compound	space group	case	functional	result	expt.
orthorhombic YPd	Cmcm	-	DFT-PBEsol	E$_f$ -0.89 eV/atom	YPd (phase not stated): formation enthalpy -0.984 eV/atom (298 K, high temperature calorimetry)
CdInAlSe3Te	P1	+3.6% uniaxial strain along [100]	DFT-HSE06	calculated bandgap energy 2.14 eV	-
zinc-blende InBi	-	-	DFT (LDA)	DOS within ~0.4 eV of E$_F$ 0.116 states/eV per atom	-
HfZn2Sb	I-4m2	-	rSCAN	DOS within ~0.2 eV of E$_F$ 0.331 states/eV per atom; average v$_F$ 5.891 10⁵ m/s	-
tetragonal HfZrRu$_2$P$_2$	P$\bar{4}$m2	-	DFT-PBEsol	elastic stiffness constant C$_{33}$ 236.1 GPa; elastic stiffness constant C$_{44}$ 49.99 GPa; Poisson's ratio (Hill) 0.375; polycrystalline longitudinal sound velocity 5.293 km/s; transverse acoustic velocity v$_T$ in polycrystalline form 2.365 km/s; Debye temperature from elastic constants 307.5 K	-
TiNbGaAl	Pmmm	-2% biaxial strain in the (100) plane	optB86b-vdW	cell volume per atom 15.8 A^3/atom	-
hexagonal TiCoGe	P$\bar{6}$2m	+3.6% (0001) biaxial strain	DFT-PBEsol	cell volume per atom 13.6 A^3/atom	-
tetragonal SrCuZnGa$_2$	I$\bar{4}$m2	-	r2SCAN+SOC	DOS within ~0.2 eV of E$_F$ 0.422 states/eV per atom	-